When the fcc Cu Σ9 (114)[1-10] symmetrical tilt grain boundary containing Zn (0.92 at/nm² of solute) is calculated with r²SCAN (remark: this method missed its lab check; a lower structure may exist), the segregation energy from its most stable site in bulk Cu (negative if bound) (most stable site) is -0.08 eV.
We ran RPBE on B diffusion along the coincidence interface of Cu(111) with N-terminated TiN(111) (matched at 4:3 surface cells, rotated by 30°, TiN strained by -2.4% and -2.4%) (remark: the same calculation in r2SCAN missed its lab check; an idealized interface) and found that its segregation energy from its most stable site in bulk Cu (negative if bound) is -1.41 eV.
When hydrogen diffusion along the CSL heterointerface of Cu(111) and Ru(0001) (coincidence lattice with 13:12 surface cells, θ = 16.1°, ε(Ru) = -2.7%, -2.7%) is calculated with RPBE (remark: the same calculation in r2SCAN missed its lab check; an idealized interface), the segregation energy from its most stable site in bulk Cu (negative if bound) is -0.39 eV.
We ran GGA-PBEsol on Zn diffusion along the coincident-site Cu(111)/TaN(0001) heterointerface (Ta-terminated, WC-type TaN) (4:3 heterointerface supercell, azimuthal angle 30°, misfit strain of -0.6% and -0.6% accommodated in TaN) (remark: the same calculation in r2SCAN missed its lab check; an idealized interface) and found that its segregation energy from its most stable site in bulk Cu (negative if bound) is -0.03 eV.
We ran RPBE on Zr diffusion along the coincidence interface of Cu(111) with β-Si3N4(0001) (matched at 9:1 surface cells, rotated by 0°, Si3N4 strained by -0.3% and -0.3%) (remark: the same calculation in r2SCAN missed its lab check; an idealized interface; may depend on the cell's width) and found that its segregation energy from its most stable site in bulk Cu (negative if bound) is -1.44 eV.